Relaxed structures from a DFT study of W on Zn's site in MgZnSe2 (P-4m2)

They can include metastable forms and reference structures, such as a clean host or a free molecule. Learned potentials proposed many of the starting structures, and made any amorphous part.

A periodic cell (Mg12Se24WZn11, charge -4, net moment 2 μB), relaxed in DD-RSH-CAM:
48
Lattice="-4.0806 -8.1612 -5.8158 4.0806 -8.1612 5.8158 -8.1612 4.0806 5.8158" pbc="T T T"
Se -3.927 -6.154 -4.099
Zn -6.067 -6.144 -2.911
W -1.97 -6.111 -2.153
Se -1.976 -3.588 -1.798
Se -2.053 -8.651 -1.704
Se -6.036 -8.242 -1.586
Se -6.033 -4.086 -1.52
Se -1.899 -12.252 -1.362
Mg -3.823 -7.44 -0.402
Mg -3.726 -4.48 -0.213
Mg -0.259 -4.514 -0.202
Mg -0.35 -7.678 -0.135
Mg -8.067 -4.097 -0.03
Mg -4.003 -12.15 0.083
Mg -12.07 -4.103 0.149
Mg 0.091 -12.23 0.252
Se 0.032 -2.293 1.299
Se -4.027 -10.019 1.446
Se -0.085 -9.939 1.377
Se -8.046 -6.22 1.395
Se -4.015 -2.323 1.393
Se -8.484 -2.092 1.369
Se -4.115 -6.14 1.807
Se 0.118 -6.088 1.825
Zn -10.175 -6.441 2.642
Zn -2.012 -2.094 2.703
Zn -5.995 -10.191 2.881
Zn -2.034 -10.188 2.902
Zn -6.183 -6.114 3.07
Zn -2.007 -6.122 3.062
Zn 2.175 -6.105 3.099
Zn -7.445 -2.068 3.6
Se -6.061 -12.267 4.271
Se -6.116 -0.004 4.291
Se -6.156 -8.208 4.392
Se -1.963 -8.203 4.428
Se 2.198 -8.128 4.43
Se -1.941 -4.002 4.364
Se -6.218 -4.109 4.454
Mg -4.066 -3.972 5.711
Mg -4.015 -0.078 5.672
Mg -4.066 -8.197 5.849
Mg 0.113 -8.369 5.921
Se -3.999 -6.025 7.183
Se 0.034 -6.154 7.282
Se -4.03 -2.016 7.346
Zn -6.142 -5.751 8.44
Zn -2.029 -6.168 8.704

A periodic cell (Mg12Se24WZn11, charge -3, net moment 3 μB), relaxed in DD-RSH-CAM:
48
Lattice="-4.0806 -8.1612 -5.8158 4.0806 -8.1612 5.8158 -8.1612 4.0806 5.8158" pbc="T T T"
Zn -6.094 -6.141 -2.903
W -2.022 -6.135 -2.197
Se -2.001 -3.642 -1.657
Se -2.038 -8.636 -1.607
Se -6.046 -8.232 -1.583
Se -6.06 -4.077 -1.529
Se -1.926 -12.287 -1.412
Mg -3.887 -7.542 -0.311
Mg -0.168 -7.888 -0.116
Mg -3.854 -4.402 -0.133
Mg -8.086 -4.091 -0.025
Mg -3.995 -12.131 0.071
Mg -12.096 -4.077 0.091
Mg 0.074 -12.263 0.188
Se 0.062 -2.206 1.35
Se -4.027 -9.991 1.427
Se -0.031 -10.034 1.423
Se -8.05 -6.21 1.401
Se -4.054 -2.272 1.44
Se -8.466 -2.086 1.389
Se 0.111 -14.318 1.681
Se 0.033 -6.091 1.695
Se -4.099 -6.121 1.802
Zn -10.142 -6.407 2.692
Zn -2.026 -2.086 2.713
Zn -6.009 -10.182 2.857
Zn -2.037 -10.176 2.894
Zn -6.182 -6.14 3.048
Zn 2.105 -6.118 3.002
Zn -2.008 -6.117 3.081
Zn -7.442 -2.07 3.623
Se -6.081 -0.002 4.243
Se -6.061 -12.248 4.255
Se -6.143 -8.215 4.376
Se -1.955 -8.199 4.414
Se 2.159 -8.112 4.391
Se -6.151 -4.102 4.387
Se -1.93 -4.003 4.358
Mg -8.253 -0.247 5.629
Mg -4.043 -3.995 5.725
Mg -4.017 -0.073 5.683
Mg -4.054 -8.201 5.84
Mg 0.107 -8.35 5.922
Se -4.006 -6.05 7.202
Se 0.043 -6.132 7.266
Se -4.049 -2.022 7.327
Zn -6.098 -5.829 8.515
Zn -2.008 -6.139 8.681

A periodic cell (Mg12Se24WZn11), relaxed in DD-RSH-CAM:
48
Lattice="-4.0806 -8.1612 -5.8158 4.0806 -8.1612 5.8158 -8.1612 4.0806 5.8158" pbc="T T T"
Zn -6.148 -6.123 -2.914
W -2.043 -6.12 -2.908
Se -2.044 -12.25 -1.506
Se -6.128 -8.162 -1.507
Se -2.047 -8.171 -1.508
Se -6.126 -4.081 -1.512
Se -2.048 -4.066 -1.509
Mg -8.159 -8.163 0.006
Mg -4.097 -8.167 0.006
Mg -8.156 -4.089 0
Mg -4.097 -4.079 0.006
Mg 0.004 -4.072 0.005
Se -0.016 -14.278 1.503
Se -4.086 -10.206 1.507
Se -0.008 -10.199 1.501
Se -8.151 -6.124 1.509
Se -4.078 -6.123 1.502
Se 0.001 -6.12 1.497
Se -8.144 -2.036 1.51
Se -4.069 -2.037 1.502
Se 0.003 -2.036 1.508
Zn -6.122 -10.203 2.915
Zn -2.045 -10.201 2.904
Zn 2.03 -10.18 2.906
Zn -10.195 -6.138 2.907
Zn -6.112 -6.121 2.911
Zn -2.035 -6.12 2.901
Zn -6.095 -2.035 2.914
Zn -2.033 -2.04 2.908
Se -6.12 -12.241 4.317
Se -6.114 -8.161 4.313
Se -2.039 -8.161 4.302
Se 2.033 -8.15 4.311
Se -6.111 -4.081 4.311
Se -2.04 -4.082 4.303
Se -6.118 0.004 4.319
Mg -0.006 -8.159 5.815
Mg 4.075 -8.169 5.808
Mg -8.162 -8.149 5.805
Mg -4.072 -8.147 5.814
Mg -8.151 -4.082 5.814
Mg -4.073 -4.081 5.818
Mg -0.005 -4.08 5.813
Se -4.083 -6.115 7.327
Se -0.021 -6.119 7.317
Se -4.078 -2.042 7.324
Zn -2.048 -6.12 8.732
Zn -6.121 -2.04 8.719

A periodic cell (Mg12Se24WZn11, net moment 4 μB), relaxed in DD-RSH-CAM with forces of up to 0.15 eV/Å left:
48
Lattice="-4.0806 -8.1612 -5.8158 4.0806 -8.1612 5.8158 -8.1612 4.0806 5.8158" pbc="T T T"
Zn -2.04 -10.202 -2.9
Zn -6.177 -6.134 -2.911
Se -2.045 -12.235 -1.515
Se -6.132 -8.164 -1.506
Se -6.115 -4.09 -1.524
Se -2.013 -4.058 -1.469
Se -2.055 -8.218 -1.397
Mg -4.081 -12.24 0
Mg -8.163 -8.152 0.011
Mg -4.122 -8.166 0.029
Mg -8.142 -4.068 -0.014
Mg -4.089 -4.095 -0.004
Se -0.118 -14.279 1.442
Se -4.097 -10.214 1.522
Se 0.004 -10.212 1.508
Se -8.164 -6.097 1.51
Se -4.084 -6.118 1.513
Se 0.01 -6.117 1.511
Se -8.052 -2.001 1.462
Se -4.042 -2.048 1.496
Se 0.018 -2.025 1.503
Zn -6.129 -10.211 2.918
Zn -2.042 -10.201 2.901
Zn 2.034 -10.203 2.901
Zn -6.121 -6.115 2.91
Zn -2.033 -6.116 2.899
Zn 2.044 -6.117 2.911
W -10.209 -2.049 2.893
Zn -6.064 -2.038 2.916
Zn -2.018 -2.041 2.906
Se -6.125 -12.242 4.328
Se -6.123 -8.161 4.3
Se -2.033 -8.154 4.289
Se 2.019 -8.166 4.293
Se -6.114 -4.076 4.311
Se -2.037 -4.08 4.306
Se -6.112 0.001 4.312
Mg -0.01 -8.162 5.817
Mg 4.053 -8.172 5.788
Mg -8.161 -8.147 5.796
Mg -4.076 -8.136 5.788
Mg -8.135 -4.077 5.835
Mg -4.073 -4.08 5.817
Mg -8.13 -0.004 5.832
Se -4.093 -6.12 7.321
Se -0.047 -6.12 7.318
Se -4.082 -2.038 7.323
Zn -2.064 -6.118 8.733

A periodic cell (Mg12Se24WZn11, net moment 2 μB), relaxed in DD-RSH-CAM:
48
Lattice="-4.0806 -8.1612 -5.8158 4.0806 -8.1612 5.8158 -8.1612 4.0806 5.8158" pbc="T T T"
Zn -6.172 -6.133 -2.877
Se -2.027 -4.128 -1.554
Se -2.011 -12.244 -1.499
Se -6.11 -8.174 -1.486
Se -2.038 -8.108 -1.545
Se -6.091 -4.073 -1.519
Mg -4.05 -12.241 0.008
Mg -8.136 -8.154 0.034
Mg -4.06 -8.139 -0.005
Mg -12.224 -4.073 0.009
Mg -8.12 -4.094 -0.021
Mg -4.051 -4.101 -0.016
Se -4.055 -10.19 1.497
Se 0.019 -10.19 1.476
Se -8.126 -6.104 1.523
Se -4.05 -6.117 1.516
Se 0.032 -6.116 1.493
Se -3.959 -2.053 1.485
Se 0.057 -2.051 1.489
Se -7.884 -2.028 1.456
Se -0.068 -14.289 1.551
W -10.055 -2.041 2.699
Zn -6.088 -10.201 2.907
Zn -2.011 -10.197 2.89
Zn 2.038 -10.203 2.915
Zn -10.171 -6.115 2.928
Zn -6.085 -6.12 2.919
Zn -1.997 -6.107 2.9
Zn -1.954 -2.043 2.917
Zn -5.926 -2.037 2.962
Se -6.1 -12.231 4.324
Se -6.093 -8.169 4.323
Se -1.99 -8.153 4.287
Se 2.064 -8.16 4.311
Se -6.074 -4.085 4.326
Se -2.005 -4.081 4.318
Se -6.078 0.01 4.327
Mg -8.136 -8.177 5.828
Mg 0.028 -8.16 5.822
Mg -4.027 -8.132 5.781
Mg -8.151 -4.059 5.784
Mg -4.041 -4.088 5.834
Mg -8.151 -0.012 5.787
Se -4.073 -6.13 7.332
Se -0.021 -6.121 7.324
Se -4.053 -2.044 7.332
Zn -2.042 -6.117 8.736
Zn -6.098 -2.04 8.726

A periodic cell (Mg12Se24WZn11, net moment 4 μB), relaxed in DD-RSH-CAM with forces of up to 0.11 eV/Å left:
48
Lattice="-4.0806 -8.1612 -5.8158 4.0806 -8.1612 5.8158 -8.1612 4.0806 5.8158" pbc="T T T"
Zn -6.188 -6.121 -2.874
Se -2.015 -12.254 -1.503
Se -6.108 -8.168 -1.498
Se -2.051 -8.191 -1.535
Se -6.107 -4.078 -1.507
Se -2.016 -4.071 -1.525
Mg -4.054 -12.238 0.006
Mg -8.127 -8.155 0.03
Mg -4.078 -8.137 0.005
Mg -12.201 -4.083 0.01
Mg -8.15 -4.08 0.014
Mg -4.048 -4.082 -0.022
Se -7.872 -2.017 1.44
Se -0.105 -14.308 1.522
Se -4.055 -10.188 1.5
Se 0.019 -10.193 1.482
Se -8.107 -6.115 1.526
Se -4.047 -6.107 1.513
Se 0.035 -6.11 1.483
Se -3.969 -2.045 1.497
Se 0.06 -2.046 1.5
W -10.074 -2.14 2.69
Zn -6.086 -10.197 2.913
Zn -2.011 -10.208 2.897
Zn 2.044 -10.183 2.914
Zn -10.159 -6.15 2.892
Zn -6.075 -6.12 2.929
Zn -1.992 -6.105 2.894
Zn -1.956 -2.044 2.914
Zn -5.932 -2.011 2.963
Se -6.094 -12.234 4.311
Se -6.088 -8.169 4.338
Se -1.98 -8.152 4.278
Se 2.077 -8.154 4.308
Se -6.077 -4.071 4.32
Se -2.009 -4.081 4.316
Se -6.079 0.023 4.336
Mg -8.151 -8.174 5.826
Mg 0.04 -8.164 5.816
Mg -4.004 -8.118 5.781
Mg -8.143 -4.062 5.79
Mg -4.042 -4.08 5.834
Mg -8.151 0.01 5.794
Se -4.074 -6.121 7.33
Se -0.025 -6.121 7.315
Se -4.049 -2.038 7.335
Zn -2.042 -6.116 8.731
Zn -6.098 -2.046 8.722

A periodic cell (Mg12Se24WZn11, charge +1, net moment 1 μB), relaxed in DD-RSH-CAM:
48
Lattice="-4.0806 -8.1612 -5.8158 4.0806 -8.1612 5.8158 -8.1612 4.0806 5.8158" pbc="T T T"
Zn -6.181 -6.116 -2.861
Se -2.043 -8.163 -1.552
Se -2.039 -12.246 -1.51
Se -6.116 -8.17 -1.51
Se -6.115 -4.06 -1.499
Se -2.045 -4.073 -1.547
Mg -8.151 -8.168 0.001
Mg -4.109 -8.155 0.021
Mg -8.165 -4.103 -0.021
Mg -4.105 -4.092 0.03
Se -0.01 -14.276 1.524
Se -4.069 -10.2 1.493
Se -0.016 -10.199 1.488
Se -8.138 -6.12 1.497
Se -4.061 -6.126 1.511
Se -0.005 -6.123 1.507
Se -8.153 -2.034 1.541
Se -4.068 -2.04 1.498
Se -0.009 -2.038 1.488
Zn -10.192 -6.181 2.847
Zn -6.116 -10.199 2.881
Zn -2.048 -10.186 2.905
Zn -6.104 -6.126 2.906
Zn -2.031 -6.122 2.926
Zn -2.035 -2.051 2.91
W -10.207 -2.037 2.898
Zn -6.053 -2.039 2.956
Se -6.109 -12.227 4.297
Se -6.107 -8.17 4.297
Se -2.034 -8.167 4.319
Se 2.037 -8.152 4.311
Se -6.112 -4.091 4.31
Se -2.035 -4.08 4.307
Se -6.113 0.013 4.313
Mg 0.001 -8.155 5.823
Mg -8.146 -8.127 5.772
Mg -4.08 -8.125 5.793
Mg -8.13 -4.067 5.825
Mg -4.067 -4.077 5.814
Mg -0.001 -4.076 5.81
Mg -8.131 -0.012 5.83
Se -4.067 -6.116 7.321
Se 0.003 -6.113 7.317
Se -4.079 -2.041 7.316
Zn -6.123 -6.056 8.668
Zn -2.03 -6.114 8.722
Zn -6.113 -2.04 8.712
Mg -4.066 -4.107 11.59

A periodic cell (Mg12Se24WZn11, charge +1, net moment 3 μB), relaxed in DD-RSH-CAM with forces of up to 0.10 eV/Å left:
48
Lattice="-4.0806 -8.1612 -5.8158 4.0806 -8.1612 5.8158 -8.1612 4.0806 5.8158" pbc="T T T"
Zn -6.269 -6.118 -2.837
Se -2.036 -8.147 -1.558
Se -2.025 -4.091 -1.553
Se -2.044 -12.238 -1.516
Se -6.128 -8.172 -1.509
Se -6.126 -4.06 -1.504
Mg -4.083 -12.231 -0.005
Mg -8.15 -8.164 0.014
Mg -4.105 -8.148 -0.004
Mg -8.151 -4.081 0.004
Mg -4.097 -4.102 0.001
Se -0.151 -14.281 1.533
Se -4.071 -10.188 1.489
Se -0.015 -10.194 1.485
Se -8.136 -6.111 1.506
Se -4.066 -6.126 1.505
Se -0.002 -6.124 1.504
Se -4.019 -2.053 1.481
Se 0.007 -2.046 1.481
Se -8.034 -2.026 1.586
Zn -10.193 -6.177 2.845
W -10.225 -2.036 2.81
Zn -6.112 -10.198 2.888
Zn -2.049 -10.187 2.9
Zn -6.099 -6.134 2.914
Zn -2.033 -6.12 2.918
Zn -2.013 -2.052 2.91
Zn -5.963 -2.04 2.979
Se -6.111 -12.216 4.326
Se -6.109 -8.178 4.324
Se -2.031 -8.165 4.309
Se 2.033 -8.159 4.303
Se -6.096 -4.095 4.311
Se -2.032 -4.081 4.305
Se -6.096 0.016 4.312
Mg -0.001 -8.158 5.82
Mg -8.167 -8.135 5.787
Mg -4.06 -8.14 5.806
Mg -8.128 -4.061 5.806
Mg -4.06 -4.081 5.819
Mg -8.122 -0.022 5.812
Se -4.082 -6.122 7.323
Se -0.051 -6.111 7.311
Se -4.077 -2.044 7.323
Zn -6.13 -6.06 8.666
Zn -2.054 -6.102 8.735
Zn -6.115 -2.039 8.711
Mg -4.088 -4.103 11.603

A periodic cell (Mg12Se24WZn11, charge +1, net moment 3 μB), relaxed in HSE06:
48
Lattice="-4.0806 -8.1612 -5.8158 4.0806 -8.1612 5.8158 -8.1612 4.0806 5.8158" pbc="T T T"
Zn -6.195 -6.107 -2.831
W -2.042 -6.098 -2.801
Se -2.068 -8.294 -1.608
Se -2.041 -3.919 -1.583
Se -2.035 -12.295 -1.49
Se -6.113 -8.177 -1.523
Se -6.137 -4.05 -1.495
Mg -4.102 -8.191 0.013
Mg -12.208 -4.102 0.001
Mg -8.187 -4.102 0.025
Mg -4.096 -4.078 0.009
Se -4.083 -10.214 1.523
Se -0.024 -10.188 1.513
Se -8.144 -6.15 1.512
Se -4.065 -6.132 1.492
Se -0.008 -6.139 1.494
Se -0.018 -2.051 1.518
Se -4.092 -2.031 1.505
Se 0.002 -14.292 1.577
Se -8.167 -2.022 1.574
Zn -10.195 -6.291 2.835
Zn -6.131 -10.211 2.896
Zn -2.06 -10.177 2.917
Zn -6.102 -6.15 2.892
Zn -2.035 -6.118 2.902
Zn -2.065 -2.042 2.9
Zn -6.058 -2.052 2.974
Se -6.112 -12.232 4.303
Se -6.111 -8.177 4.293
Se -2.057 -8.15 4.306
Se 2.052 -8.116 4.333
Se -6.117 -4.112 4.292
Se -2.035 -4.081 4.277
Se -6.125 0.009 4.295
Mg -8.129 -8.144 5.82
Mg -4.095 -8.117 5.821
Mg -0.015 -8.138 5.813
Mg -8.164 -4.089 5.794
Mg -4.058 -4.075 5.797
Mg -0.022 -4.074 5.81
Mg -8.153 -0.008 5.823
Mg -4.072 -0.031 5.813
Se -4.058 -6.092 7.339
Se 0.004 -6.103 7.342
Se -4.082 -2.06 7.326
Zn -6.119 -5.941 8.637
Zn -2.025 -6.111 8.729
Zn -6.112 -2.052 8.711

A periodic cell (Mg12Se24WZn11, net moment 4 μB), relaxed in DD-RSH-CAM:
48
Lattice="-4.0806 -8.1612 -5.8158 4.0806 -8.1612 5.8158 -8.1612 4.0806 5.8158" pbc="T T T"
Mg -4.055 -8.134 -5.755
Zn -6.25 -6.109 -2.845
Se -2.013 -8.34 -1.611
Se -2.029 -3.928 -1.629
Se -1.996 -12.312 -1.486
Se -6.099 -8.186 -1.519
Se -6.144 -4.053 -1.489
Mg -4.034 -8.168 -0.056
Mg -4.045 -4.087 -0.07
Mg -4.05 -12.236 0.006
Mg -8.106 -8.178 0.017
Mg -8.137 -4.049 0.091
Se 0.021 -6.128 1.438
Se -4.068 -10.185 1.499
Se -0.008 -10.153 1.469
Se -8.072 -6.148 1.515
Se -4.02 -6.126 1.455
Se -3.954 -2.056 1.464
Se 0.067 -2.092 1.452
Se -0.134 -14.267 1.595
Se -7.964 -2.016 1.611
Zn -10.143 -6.296 2.84
Zn -6.084 -10.192 2.938
Zn -2.03 -10.188 2.9
Zn -6.032 -6.143 2.914
Zn -1.992 -6.127 2.876
W -10.171 -2.056 2.9
Zn -1.939 -2.054 2.882
Zn -5.903 -2.036 2.95
Se -2.018 -8.15 4.305
Se 2.076 -8.103 4.329
Se -6.034 -4.095 4.305
Se -1.982 -4.088 4.281
Se -6.054 0.01 4.321
Se -6.09 -12.207 4.376
Se -6.068 -8.165 4.357
Mg -8.138 -4.073 5.72
Mg -8.163 -0.021 5.718
Mg 0.023 -8.149 5.815
Mg -4.003 -4.069 5.812
Mg -8.12 -8.168 5.862
Mg -4.024 -8.158 5.872
Se -4.052 -6.083 7.332
Se -0.06 -6.111 7.331
Se -4.037 -2.047 7.34
Zn -6.124 -5.961 8.657
Zn -6.11 -2.048 8.689
Zn -2.051 -6.085 8.776

A periodic cell (Mg12Se24WZn11, charge +1, net moment 3 μB), relaxed in DD-RSH-CAM:
48
Lattice="-4.0806 -8.1612 -5.8158 4.0806 -8.1612 5.8158 -8.1612 4.0806 5.8158" pbc="T T T"
Zn -6.183 -6.104 -2.836
W -2.042 -6.097 -2.783
Se -2.064 -8.298 -1.594
Se -2.045 -3.914 -1.565
Se -2.035 -12.296 -1.475
Se -6.111 -8.175 -1.512
Se -6.137 -4.049 -1.48
Mg -4.101 -8.193 0.01
Mg -12.206 -4.098 0.003
Mg -8.187 -4.102 0.025
Mg -4.099 -4.073 0.011
Se -4.083 -10.215 1.509
Se -0.025 -10.19 1.5
Se -8.142 -6.151 1.496
Se -4.063 -6.132 1.473
Se -0.009 -6.14 1.476
Se -4.098 -2.028 1.493
Se -0.019 -2.05 1.504
Se 0.021 -14.288 1.57
Se -8.187 -2.027 1.567
Zn -10.193 -6.292 2.833
Zn -6.133 -10.212 2.895
Zn -2.06 -10.177 2.918
Zn -6.1 -6.149 2.89
Zn -2.036 -6.12 2.902
Zn -2.067 -2.043 2.9
Zn -6.07 -2.053 2.968
Se -6.112 -12.233 4.317
Se -6.11 -8.176 4.306
Se -2.059 -8.152 4.323
Se -6.116 -4.112 4.304
Se -2.035 -4.081 4.288
Se -6.127 0.009 4.306
Se 2.053 -8.115 4.35
Mg -8.128 -8.145 5.819
Mg -4.097 -8.122 5.825
Mg -0.015 -8.136 5.813
Mg -8.162 -4.094 5.794
Mg -4.058 -4.076 5.795
Mg -0.022 -4.075 5.81
Mg -8.154 -0.006 5.822
Mg -4.071 -0.032 5.809
Se -4.057 -6.093 7.325
Se 0.01 -6.104 7.329
Se -4.083 -2.06 7.31
Zn -6.119 -5.94 8.637
Zn -2.023 -6.11 8.728
Zn -6.113 -2.052 8.709
